{"formula": "PtB", "sg": "I4/mmm", "xc": "DFT-HSE06", "computed energy gap [eV]": 0.00}
{"formula": "Hf3GeO", "sg": "Cmcm, No. 63", "case": "uniaxially strained by +2.4% along [100]", "xc": "DFT-PBEsol", "computed energy gap [eV]": 0.00}
{"formula": "C2N2O", "sg": "Cmce, No. 64", "xc": "optPBE-vdW", "median optical excitation energy [eV]": 8.236}
{"formula": "NbRuCo", "sg": "P6_3/mmc, No. 194", "xc": "BEEF-vdW", "K_0 [GPa]": 238}